gaseous GaC14H32NO, the monomer of Ga2(C6H14NO)2(tBu)4 (C6H14NO has SMILES CC(C)(C)NCC[O-]), from the crystal with space group P21/c, 2 formula units per primitive cell / rev-vdW-DF2 / electric dipole moment: 5.26 D
reaction SiH2I2* → SiHI2* + H* on Si-terminated CoSi2(111) precovered with 4.0 (Cp) per nm², in-plane cell area 1.49 nm² / harmonic transition-state theory on optB88-vdW//rev-vdW-DF2 (remark: the same calculation in rev-vdW-DF2 missed its lab check on clean surfaces' barriers) / log10 of the forward rate coefficient in s⁻¹ at 200 °C: 3.3 / log10 of the forward rate coefficient in s⁻¹ at 300 °C: 5.0 / log10 of the forward rate coefficient in s⁻¹ at 400 °C: 6.2 / base-10 logarithm of the reaction probability per incident gas molecule at 300 °C, if not blocked by the layer: -5.7